First-principles data

A 2D form of monoclinic KSnFI₂ (space group P2₁/m) (thickness 1 layer) was studied in r²SCAN+rVV10, where its cleavage energy Ecl equals 0.27 J/m2.
Within LDA, rhombohedral cesium rubidium silver phosphide CsRb₂Ag₃P₂ (space group R3̄m) is found to have a mean atomic volume of 26.7 Å³/atom.
A sheet of Mg2MnI6 (space group P-31m) (2 layers) was studied in HSE06, where its theoretical Eg equals 3.89 eV.
Within r²SCAN, orthorhombic yttrium palladium sulfide Y₇Pd₂S₂ (space group Imm2) is found to have a length of lattice vector a of 3.846 Å, a lattice parameter b of 15.10 Å, a lattice parameter c of 9.379 Å, a D_calc of 5.484 g cm⁻³, an average nearest-neighbor distance of 2.868 Å and a smallest interatomic separation of 2.825 Å.
Within PET-MAD-S 1.6 (machine-learned potential), the (001) surface of Cs2PaF7 (space group C2/c) (10.4 Å film) is found to have a surface formation energy of 0.21 J/m2.
Within PBEsol, S at the Se position in tetragonal ordered Ta₀.₅Nb₀.₅Se₄ (space group P422) (doped with 12.5% sulfur) is found to have an electronic density of states near the Fermi level (within about 0.4 eV) of 0.266 states/eV per atom.
monoclinic potassium hexafluoroarsenate(V) (KAsF₆) (space group C2/m) was studied in PET-MAD-S 1.6 (machine-learned potential), where its lowest ω_opt(Γ) (< 0 if imaginary) equals -28.57 cm^-1.
A neutral vacant As site (site 2 of 2) in monoclinic In₃AlP₃As (space group Cm) (32-atom simulation cell) was studied in TASK, where its net spin magnetic moment per cell equals 1 μB and its max. atomic spin moment ms equals 0.106 μB.
monoclinic cesium thallium gallium oxide Cs₃Tl₂GaO₆ (space group C2/m) was studied in rMS-RPBEl, where its energy relative to the composition-weighted average of CsTlO₂ and CsGaO₂ in their R3̄m forms equals 6.347 meV per atom.
Within HSE06, monoclinic barium indium germanide Ba₃In₂Ge₄ (space group C2/m) is found to have an electronic density of states near the Fermi level (within about 0.4 eV) of 0.118 states/eV per atom.
A 2D form of orthorhombic tin(II) oxide (SnO) (space group Pca2₁) (2L) was studied in r²SCAN+rVV10, where its average nearest-neighbor distance equals 2.105 Å, its thickness d from the bottommost to the topmost atom equals 8.239 Å and its mean layer spacing equals 5.662 Å.
Within r²SCAN, the (001) surface plane of tetragonal potassium monouranate (K₂UO₄) (space group I4/mmm) (13.2 Å thick layer) is found to have a surface formation energy of 0.23 J/m2.
The (100) surface of Pt8PdAl2 (space group C2/m) (13.3 Å film) was studied in HSE06, where its electronic density of states near the Fermi level (within about 0.2 eV) equals 0.447 states/eV per atom.
Within PBEsol, trigonal Be₃ZnCd₂Se₃Te₃(101̄0) surface (space group P31m) (12.2 Å thick layer) is found to have a theoretical Eg of 1.70 eV.
Within PBEsol, tetragonal ordered Ba₁.₅Ca₀.₅Mg (space group P4/mmm) is found to have a heat of formation of -0.04 eV/atom.
The (101) surface plane of tetragonal Ta₄VMn₅ intermetallic (space group P4/mmm) (5.9 Å thick layer) was studied in PET-OMat-S (machine-learned potential), where its surface formation energy equals 3.15 J/m2.
Within PBEsol, In3PAs2 (space group Imm2) (remark: without LO-TO splitting) is found to have a maximum zone-center phonon frequency (no LO-TO splitting) of 306 cm^-1.
Within r²SCAN+rVV10, monoclinic cesium sodium magnesium oxide CsNaMgO₂(110) surface (space group C2/c) (10.0 Å thick layer) (remark: doubtful: it includes the strain energy of another functional's geometry) is found to have a surface formation energy of 0.60 J/m2.
orthorhombic zirconium iridium phosphide ZrIrP(100) surface (space group Pnma) (6.5 Å thick layer) was studied in r²SCAN, where its WF equals 4.54 eV.
Within SevenNet-0 (machine-learned potential), a neutral Ga vacancy in YbGa2Al2 (space group I4/mmm) (25-atom cell, from the pure elements) is found to have an E_f of 0.69 eV.
A sheet of AlPS4 (space group C2/m) (2 layers) was studied in HLE16, where its hole eff. mass (directional harmonic avg.) equals 1.477 m_0.
Within AM05, the (112̄0) surface plane of rhombohedral Ni₂Cu₂Al₃ intermetallic (space group R3m) (5.4 Å thick layer) is found to have an electronic density of states near the Fermi level (within about 0.2 eV) of 0.646 states/eV per atom.
TaWAs2 (space group Pmn21) was studied in HSE06, where its electronic density of states near the Fermi level (within about 0.4 eV) equals 0.297 states/eV per atom.
Within MGGAC, a neutral vacant Ca site in tetragonal calcium platinum silver germanide Ca₂Pt₃AgGe₄ (space group P4̄m2) (30-atom simulation cell) is found to have an electronic density of states near the Fermi level (within about 0.4 eV) of 0.421 states/eV per atom.
Within MACE-MPA-0 (machine-learned potential), Ag5Au3 (space group Pmm2) is found to have a bulk modulus of 97 GPa.
A neutral Y antisite on the Bi site in tetragonal Y₂Ge₂Bi (space group P4/mbm) (30-atom cell, μi = μi(pure element)) was studied in HSE06 (remark: doubtful: it includes the strain energy of another functional's geometry), where its E_f equals -1.32 eV.
Within PBEsol, S substituting for N (next to 1 Ge and 2 Si) in GeSiN2O (space group Pmm2) (1 in 16) is found to have a net spin magnetic moment per cell of 1 μB and a max. atomic spin moment ms of 0.149 μB.
A neutral Pt vacancy (site 2 of 2) in Ta5RhPt4 (space group P4/mmm) (40-atom cell, from the pure elements) was studied in PET-OMAD-S (machine-learned potential), where its E_f equals 3.42 eV.
Within PBEsol+SOC, Fe2Ir4Pt3 (space group C2/m) (remark: not the ground state) is found to have a net spin moment of 0.63 Bohr magnetons per atom.
orthorhombic zirconium titanium tin oxide Zr₄TiSn₃O₁₆ (space group Pmm2) was studied in HSE06 (remark: doubtful: the cell and its end members may not have kept one structure), where its energy relative to the composition-weighted average of ZrTiO₄ and ZrSnO₄ in their Pmma forms equals 1.629 meV per atom.
A neutral vacant P site (site 6 of 8) in monoclinic indium gallium aluminum phosphide InGa₂Al₅P₈ (space group Pm) (32-atom simulation cell) was studied in r²SCAN, where its max. atomic spin moment ms equals 0.098 μB.
Within HSE06, orthorhombic Ni₃CuAl₂ intermetallic (space group Cmmm) is found to have an electronic density of states near the Fermi level (within about 0.2 eV) of 0.304 states/eV per atom.